DFT results

CdSnPAs (R3m), neutral V_{Cd} defect, supercell size: 28 atoms
functional: LDA
near-Fermi-level density of states (DOS, window half-width ≈ 0.4 eV): 0.293 states/eV per atom

YBr (P-3m1), La substituting for Y, 12.5% La
functional: r²SCAN+D3(BJ)
remark: doubtful: the cells may differ in a second way, such as a distortion that only some of them made, so their differences needn't come from the stated change
near-Fermi-level density of states (DOS, window half-width ≈ 0.4 eV): 0.799 states/eV per atom

MgAl2 (P-3m1), neutral Mg_{i} defect, supercell size: 24 atoms
functional: LDA
near-Fermi-level density of states (DOS, window half-width ≈ 0.4 eV): 0.398 states/eV per atom

HfCoPt6 (P4/mmm)
functional: r2SCAN
near-Fermi-level density of states (DOS, window half-width ≈ 0.4 eV): 0.638 states/eV per atom
largest on-site spin moment: 2.380 μ_B